DFT results

When Pb<sub>2</sub>Mo<sub>6</sub>Nb<sub>6</sub>SiGe (R3) is calculated with WC (remark: doubtful: it includes the strain energy of another functional's geometry), the Nb<sub>3</sub>Mo<sub>3</sub>PbGe–Nb<sub>3</sub>Mo<sub>3</sub>PbSi mixing energy (R3 endmembers as reference) is -0.975 meV per atom.